Computed values

compound	symmetry	case	functional	E_form [eV per atom]
HfGeSe	P4/nmm	-	r2SCAN	-1.0
AlSb1−xAsx (x = 0.745)	F-43m	random alloy	r2SCAN+rVV10	-0.5
CoSBr	Pmmn	-	r2SCAN+rVV10	-0.5
beta-gadolinium molybdate	P-42_1m	-	r2SCAN	-2.7
MoNbC	P-31m	random alloy	r2SCAN	-0.4
PdRhSe4	P2/m	-	r2SCAN+rVV10	-0.4
CGaTa2 MAX phase	P6_3/mmc	-	r2SCAN	-0.6
LaTixY1−xO3 (x = 0.5)	Pnma	random alloy	r2SCAN+U	-3.7